Computed values

When an O atom (bonded to 2 Ga and 2 Zn; 3.13 Å from the defect) at an O vacancy (charge 0; the missing O was bonded to 2 Ga and 1 Zn; nearest metals Ga at 1.7 Å, Ga at 1.8 Å, Zn at 1.9 Å, Zn at 2.9 Å and Zn at 3.6 Å) in amorphous InGaZnO4 of low density (5.24 g/cm³) is calculated with r2SCAN (remark: such values missed their lab check; a learned potential made the glass; the sign means little, as η is near 1), the quadrupole coupling C_Q of ¹⁷O is -2.11 MHz and the field-gradient asymmetry η is 0.93.